r²SCAN+SOC run on Ga5FeOs4 in P4/mmm finished: density of electronic states g(E) within roughly 0.2 eV on either side of the Fermi level = 0.709 states/eV per atom, highest spin moment of any atom = 2.189 μB, maximum on-site orbital magnetic moment (absolute value) = 0.037 μB
HSE06 run on Ca2HfTiO6 in I4/m, +0.8% uniaxial strain along [100] finished: calculated min. direct gap = 4.583 eV, energy difference ΔE with respect to the unstrained lattice = 0.468 meV per atom, uniaxial stress σ (positive in tension) = 1.804 GPa
r²SCAN+rVV10 run on Mn2GeCl6 in C2/m, on the lattice of Mn2GeBr6 finished: highest spin moment of any atom = 4.600 μB
WC run on TlCr in Fd-3m finished: density of electronic states g(E) within roughly 0.2 eV on either side of the Fermi level = 0.571 states/eV per atom, ⟨v_F⟩ = 6.339 10⁵ m/s, highest spin moment of any atom = 3.405 μB
r²SCAN run on Sn4Si3 in R3m, +2% biaxial strain in the (0001) plane finished: density of electronic states g(E) within roughly 0.4 eV on either side of the Fermi level = 0.073 states/eV per atom, energy difference ΔE with respect to the unstrained lattice = 8.340 meV per atom, avg. in-plane stress (+ = tension) = 2.312 GPa
HSE06 run on SnAlV4 in I422, on the lattice of Ta4AlSn finished: calculated VBM–CBM gap = 0.00 eV
BLYP run on OsKCsO4 in I-4 finished: lowest zone-center optical phonon frequency (negative if imaginary) = 59.34 cm⁻¹
HSE06 run on WMo3Ni4Se16 in C2 finished: calculated VBM–CBM gap = 0.00 eV